1. Ni2AgSn (space group F-43m): MACE-MPA-0 (machine-learned potential) formation energy 0.10 eV per atom
2. BaPbHf2O6 (space group Pm): PBE (remark: doubtful: it includes the strain energy of another functional's geometry) formation energy -3.10 eV per atom
3. Hf3TiO8 (space group P-4m2): LDA (remark: doubtful: it includes the strain energy of another functional's geometry) formation energy -3.75 eV per atom
4. SbP4TaO10 (space group Pc): MACE-MPA-0 (machine-learned potential) formation energy -1.87 eV per atom
5. WTiSi₂ (space group Pmm2, No. 25): r2SCAN formation energy -0.26 eV per atom
6. Tl₂HCl (space group P4/mbm, No. 127): PET-OMAD-S (machine-learned potential) formation energy -0.27 eV per atom
7. Pb₃C₂Ge (space group P3m1, No. 156): PBEsol (remark: doubtful: it includes the strain energy of another functional's geometry) formation energy 1.15 eV per atom
8. TaNbSe₅ (space group Pm, No. 6): rSCAN (remark: doubtful: it includes the strain energy of another functional's geometry) formation energy -0.48 eV per atom
9. W₂MoTe₆ (space group P3m1, No. 156): LDA (remark: doubtful: it includes the strain energy of another functional's geometry) formation energy -0.12 eV per atom
10. PdAu₂In₂Sb (space group P4̄m2, No. 115): PET-MAD-S 1.6 (machine-learned potential) formation energy -0.12 eV per atom
11. MnVP2 (space group P-3m1): SevenNet-0 (machine-learned potential) (remark: doubtful: it relaxed to a cell whose proportions differ from the given one's by over 8%) formation energy -0.68 eV per atom
12. AuMnP (space group P-62m): PBE (remark: doubtful: it includes the strain energy of another functional's geometry) formation energy 0.16 eV per atom
13. ordered Hf₀.₂Zr₀.₈O₂ (space group R3̄m, No. 166): r2SCAN formation energy -3.70 eV per atom
14. Fe5Co3Pt2 (space group P4/mmm): PW91 (remark: doubtful: it includes the strain energy of another functional's geometry) formation energy -0.12 eV per atom
15. Nb6PtAl (space group Pm-3): PET-OMAD-S (machine-learned potential) formation energy -0.33 eV per atom
16. WTeMoO₉ (space group P3m1, No. 156): PBEsol (remark: doubtful: it includes the strain energy of another functional's geometry) formation energy -1.48 eV per atom
17. TiNbC (space group R3m, No. 160): r2SCAN formation energy -0.66 eV per atom
18. AlGaO3 (space group R32): PBE (remark: doubtful: it includes the strain energy of another functional's geometry) formation energy -2.38 eV per atom
19. ordered PbS₀.₅Se₀.₅ (space group Amm2, No. 38): r2SCAN (remark: doubtful: it includes the strain energy of another functional's geometry) formation energy -0.64 eV per atom
20. Mg₂ZnPAs (space group P3m1, No. 156): PET-OMAD-S (machine-learned potential) formation energy -0.50 eV per atom
21. ZrPtNi₂Si₄ (space group Pm, No. 6): LDA (remark: doubtful: it includes the strain energy of another functional's geometry) formation energy -0.54 eV per atom
22. HfSnC₂ (space group P3m1, No. 156): r2SCAN (remark: doubtful: it includes the strain energy of another functional's geometry) formation energy 0.06 eV per atom
23. NaAg₄Cl₅ (space group C2/m, No. 12): PBE formation energy -0.72 eV per atom
24. Ta₂Nb₄C₃ (space group C2/m, No. 12), C2/m order with 50% unlike pairs: LDA (remark: doubtful: it includes the strain energy of another functional's geometry) formation energy -0.56 eV per atom